Calculated properties

Calculations on conduction electrons in tetragonal YIr4B4 (P4_2/n) with r²SCAN + spin-orbit coupling (remark: The undoped crystal's own electrons and holes change the coefficient by 10 μV/K or more up to 10²¹ per cm³ at 300 K, up to 10²¹ at 600 K and up to 10²¹ at 900 K, and the second set's often at heavier doping and lower temperature too. Those values, of which some even have their sign reversed, hang on the overlap, and on giving electrons and holes the same relaxation time. r2SCAN can close a real gap. HSE06 gives these bands no gap) yield a thermopower at 900 K for a doping level of 1e+18 cm⁻³ of 13 μV/K, a thermopower at 900 K for a doping level of 1e+19 cm⁻³ of 13 μV/K, a thermopower at 900 K for a doping level of 1e+20 cm⁻³ of 13 μV/K and a thermopower at 900 K for a doping level of 1e+21 cm⁻³ of 12 μV/K.
Calculations on tetragonal CdSb2 (I4_122) with HSE06 + spin-orbit coupling yield a Seebeck coefficient along a at zero doping and T = 300 K of -92 μV/K, a Seebeck coefficient along a at zero doping and T = 600 K of -32 μV/K, a Seebeck coefficient along a at zero doping and T = 900 K of -44 μV/K, a thermopower S (undoped, c direction, 300 K) of -245 μV/K, a thermopower S (undoped, c direction, 600 K) of -232 μV/K and a thermopower S (undoped, c direction, 900 K) of -198 μV/K.